First-principles data

r2SCAN+U+rVV10 predicts that CrRuSbO7 in P1 (remark: the magnetic order is undecided) has a maximum on-site magnetic moment of 2.43 μB, a magnetisation μ$_{0M}$ of 0.07 T and a modulus of the electron spin polarization P(E$_F$) of 23 %.
r²SCAN predicts that the (121) surface of YCrRu in Imma has an electron work function of 3.6 eV.
r²SCAN predicts that BaY2TiO6 in Pc has a magnetization M of 0.0 μ_B/atom.
r2SCAN+rVV10 predicts that Ga$_3$SbAs$_2$ in P4$_2$/mmc, No. 131 has a density of 5.41 g/cm^3, an energy above the lowest-energy combination of other phases of 195 meV/atom, a crystal binding energy relative to isolated atoms of 3.17 eV/atom and a D(E$_F$) of 0.22 per eV per atom.
r2SCAN+U gives SrZnNiO3 in C2/m a V/N of 12 Å^3/atom.
PBEsol+DMFT at 600 K with a fixed double counting, paramagnetic gives Ni3FeV4Te8 in Pm (double counting: fixed, bands: pbesol, kelvin: 600) a paramagnetic DMFT band gap of 0.0 eV, a mass renormalisation factor within DMFT of 2.20, a Sommerfeld constant per formula unit calculated within DMFT of 87.0 mJ/(mol K²), a max. long-lived local moment m$_z$ (DMFT, PM phase) of 1.50 μB and a largest single-axis instantaneous local moment from dynamical mean-field theory of 2.21 μB.
r²SCAN predicts that CuScGaPN$_4$ in I-4, No. 82 has a compression modulus of 187 GPa.
r²SCAN predicts that the (110) surface of SrPdSi in P213 has an electron work function of 2.5 eV.
r²SCAN predicts that ThFe$_2$B$_2$ in Fddd, No. 70 has an elastic shear modulus of 56 GPa and an elastic modulus (E) of 153 GPa.
r²SCAN predicts that Ba$_2$(AsO$_4$)F in P4/nmm, No. 129 has a density of 4.28 g/cm^3, an energy above the lowest-energy combination of other phases of 182 meV/atom and a crystal binding energy relative to isolated atoms of 5.05 eV/atom.
r²SCAN gives SiTe3 in P41 a V/N of 35 Å^3/atom.
r2SCAN+rVV10 predicts that Ca$_3$LaAs$_3$ in R3c, No. 161 (remark: the crystal is unstable) has an energy of the decomposition reaction yielding solid As of 3.20 eV per As atom.
r²SCAN predicts that Ag$_3$Tc$_4$O$_{16}$ in P-4, No. 81 has a density of 5.04 g/cm^3, an energy above the lowest-energy combination of other phases of 41 meV/atom, a crystal binding energy relative to isolated atoms of 4.61 eV/atom and a D(E$_F$) of 0.43 per eV per atom.
derived from the RPA on formation and cohesion (on r2SCAN's orbitals) gives Li$_2$CoFeAlS$_5$ in P1, No. 1 a RPA heat of formation per unit mass of 3.144 kJ/g.
r²SCAN predicts that NbCo in Pm-3m, No. 221 has a compression modulus of 197 GPa.
r²SCAN gives ZrTcBN in Cmcm, No. 63 a magnetization M of 0.0 μ_B/atom.